SrPtNi (Imma); DFT-PBEsol; volume 17.8 Å³/atom
Zr2P2O (C2/m), -3% biaxial strain in the (100) plane; r²SCAN+SOC; volume 18.2 Å³/atom
Zn$_4$S$_3$Te (R3m); DFT (r2SCAN); volume 21.7 Å³/atom
BaMg2P2 (I4/mmm); DFT (LDA); volume 22.7 Å³/atom
Nb$_2$PtNi (Cmmm); DFT (r2SCAN); volume 15.2 Å³/atom
RbLiI$_2$ (Cmcm); DFT-PBEsol; volume 38.4 Å³/atom
AlPbO$_3$ (P$\bar{3}$1m), uniaxial [11$\bar{2}$0] strain of +0.5%; hybrid DFT (HSE06); volume 14.7 Å³/atom
Au$_2$In$_2$BiSb (R3m); DFT (r2SCAN); volume 25.8 Å³/atom